Computed values

Crystal	Space group	Case	Theory	Remark	Result
monoclinic GaAl5P3As3	Pm	neutral Ga_{As} defect (site 3 of 3), 24-atom cell	mTASK	-	computed largest Eg near the Fermi energy 0.998 eV; computed gap between the highest occupied and lowest unoccupied levels 0.000 eV
monoclinic Sn3Se4(0 0 1) surface	C2/m	18.6 Å film	HISS	doubtful: it includes the strain energy of another functional's geometry	surface energy σ 0.36 J/m2
tetragonal Be2CuGaTe4	I-42m	In_{Ga} defect, 1 in 4	PBEsol+D3(BJ)	doubtful: it includes the strain energy of another functional's geometry	ΔE_sub 0.32 eV
Ti4Mo	I4/m	(100) surface, 3.6 Å film	HISS	-	electron work function 3.48 eV